Within RPBE, WMoSe2Te2 (P3m1) (remark: doubtful: the k-points may have missed a band edge, or a crossing of bands) is found to have an electron band mass of 0.55 m₀.
GeSi₅N₈ (I-4) was studied in DFT (PBEsol), where its electron band mass equals 0.65 m₀.
WMoO₆ (Pmn2₁) was studied in r²SCAN+rVV10, where its electron band mass equals 0.82 m₀.
YSc₂In₂N₅ (R-3m) was studied in DFT (PBEsol), where its electron band mass equals 0.57 m₀.
Ga8P3As5 (P2) (-2.25% uniaxial strain along [100], other dimensions held) was studied in r2SCAN meta-GGA, where its electron band mass equals 0.17 m₀.
Within r2SCAN meta-GGA, RbFeZr₂O₆ (Amm2) (remark: not the ground state; doubtful) is found to have an electron band mass of 5.33 m₀.
TlGaF4 (I-4m2) was studied in DFT (PBEsol), where its electron band mass equals 0.55 m₀.
Li₂TiWF₁₂ (R-3m) ((0001) in-plane biaxial strain of -3%) was studied in PBE+D3(BJ) (remark: doubtful), where its electron band mass equals 6.44 m₀.
Within DFT (PBE), WMo₃Se₄Te₄ (Imm2) ((010) in-plane biaxial strain of +1.5%) is found to have an electron band mass of 0.64 m₀.
CdSnO₂ (P4mm) was studied in DFT-LDA, where its electron band mass equals 0.35 m₀.
AlB₃As₄ (Amm2) was studied in optB86b-vdW, where its electron band mass equals 0.31 m₀.
InB₇N₈ (Cmm2) was studied in PBEsol+D3(BJ), where its electron band mass equals 0.73 m₀.
Within GFN1-xTB (tight binding), a 2D sheet of Mo₂SSe₃ (both in-plane lattice constants changed by -0.8%) is found to have an electron band mass of 0.60 m₀.
Within r²SCAN+rVV10, SiGe (Cm) ((001) in-plane biaxial strain of +1%) is found to have an electron band mass of 0.28 m₀.
BaSrZr2O6 (P4/mmm) was studied in DFT (PBEsol), where its electron band mass equals 0.48 m₀.
Within PBE+D3(BJ), AuInCl4 (R-3m) is found to have an electron band mass of 0.73 m₀.
Within DFT (PBE), BaCd₂P₂ (P-3m1) ((11-20) in-plane biaxial strain of -0.5%) (remark: doubtful) is found to have an electron band mass of 0.15 m₀.
Mg3CdZn4O8 (Pm) (+2% uniaxial strain along [001], other dimensions held) was studied in DFT (PBEsol), where its electron band mass equals 0.19 m₀.
Pb₂TiSnO₆ (P4/mmm) was studied in PW91 (remark: doubtful), where its electron band mass equals 0.73 m₀.
MgSc₂N₂F₂ (F-43m) was studied in r2SCAN meta-GGA, where its electron band mass equals 0.52 m₀.
Within PBEsol+D3(BJ), Li₃Ag₂F₅ (Immm) ((001) in-plane biaxial strain of +0.8%) is found to have an electron band mass of 0.85 m₀.
Within DFT-LDA, WMoO₄ (Cm) (P = 3 GPa) (remark: doubtful) is found to have an electron band mass of 0.61 m₀.
CsInCl2 (Cmcm) (on the lattice of CsNaCl2) was studied in DFT-LDA, where its electron band mass equals 0.70 m₀.
orthorhombic GeS (Pnma) was studied in rev-vdW-DF2, where its electron band mass equals 0.26 m₀.